HSE06-D3(BJ)//r²SCAN+rVV10 with a ωB97M-V cluster correction predicts that the etch step (*Si)3CH + HF(g) → (*Si)3CF + H2(g) (HF replacing H) on H-terminated 4H-SiC(000$\bar{1}$) (one H per surface C atom) (0.98 nm² cell) (remark: r2SCAN+rVV10 missed its lab check on barriers; on the hexagonally stacked one of this polytype's two terraces) has an activation barrier (from the adsorbed state) of 4.34 eV, a transition-state energy (relative to the separated reactants) of 4.16 eV and a reverse barrier (from the adsorbed products) of 2.75 eV.
rev-vdW-DF2//r²SCAN+rVV10 gives the reaction O-Sb(OEt)2* + Te(SiMe3)2 → O-Sb(OEt)(Te(SiMe3))* + SiMe3(OEt) (ligand swap with a co-reactant; following O-H* + Sb(OEt)3 → O-Sb(OEt)2* + EtOH; the grafted Sb is bonded to one O of the surface) on α-cristobalite SiO2(101) with 4.9 single silanols per nm² (1.63 nm² cell) (remark: not checked against measurements) an activation barrier (from the adsorbed state) of 0.88 eV, a transition-state energy (relative to the separated reactants) of 0.14 eV and a reverse barrier (from the adsorbed products) of 0.80 eV.
HSE06-D3(BJ)//r²SCAN+rVV10 predicts that the reaction Ta-N-H* + BCl3 → Ta-N-BCl2* + HCl (next cycle's ligand exchange; following N-H* + TaCl5 → N-TaCl4* + HCl and then N-TaCl4* + NH3 → N-TaCl3(NH2)* + HCl and then N-TaCl3(NH2)* + NH3 → N-TaCl2(NH2)2* + HCl and then N-TaCl2(NH2)2* + NH3 → N-TaCl(NH2)3* + HCl and then N-TaCl(NH2)3* + NH3 → N-Ta(NH2)4* + HCl; the grafted Ta is bonded to one NH of the surface) on β-Si$_{3}$N$_{4}$(0001) with NH$_{2}$ at 6.0 × 10¹⁴ cm⁻² and NH at 6.0 × 10¹⁴ cm⁻² (1.50 nm² cell) (remark: r2SCAN+rVV10 missed its lab check on barriers) has an activation barrier (from the adsorbed state) of 1.00 eV, a transition-state energy (relative to the separated reactants) of -1.23 eV, a reverse barrier (from an intermediate) of 0.82 eV and an overall barrier (largest rise from any state to a later one, desorption included) of 1.57 eV.
ωB97M-V//r²SCAN+rVV10 predicts that the etch step (*Si)2(*SiH)Si(OH) + HF(g) + HF(g) → (*Si)2SiF(OH) + *SiH2 + HF(g) (HF breaking the Si-Si dimer bond, with a second HF as the proton's relay) on Si(100)-(2×1), with one OH and one H on each dimer, and every OH on the same side of the row (1.18 nm² cell) (remark: r2SCAN+rVV10 missed its lab check on barriers; a higher saddle may lie on the way; the surface is metastable, as it has a lower form) has an activation barrier (from the adsorbed state) of 2.14 eV, a transition-state energy (relative to the separated reactants) of 0.82 eV and a reverse barrier (from the adsorbed products) of 2.81 eV.
r²SCAN+rVV10 gives the etch step (*Ge)(*GeH)2Ge• + COF2(g) → (*Ge)(*GeH)2GeF + COF(g) (the dangling bond taking F from COF2) on Ge(110), with one H on each top Ge atom (1.36 nm² cell) (remark: this method missed its lab check on barriers; semilocal DFT tends to lower or remove radicals' barriers) an activation barrier (from the adsorbed state) of 1.23 eV, a transition-state energy (relative to the separated reactants) of 1.04 eV, a reverse barrier (from the adsorbed products) of 0.86 eV and an overall barrier (largest rise from any state to a later one, desorption included) of 1.23 eV.
RPBE//r²SCAN+rVV10 predicts that the reaction Ga(C2H5)2* → GaC2H5* + H* + C2H4(g) (β-hydride elimination; the group's β H atom goes to a surface Ge atom that is three or more bonds from its site) at the two atoms of one dimer (Ge-Ga(C2H5)2 and Ge-H) on otherwise clean Si(001)-2×1, with its top layer of Ge (2.36 nm² cell) (remark: not checked against measurements; the surface rearranged as it relaxed) has an activation barrier of 0.91 eV and a reverse barrier (from the adsorbed products) of 0.63 eV.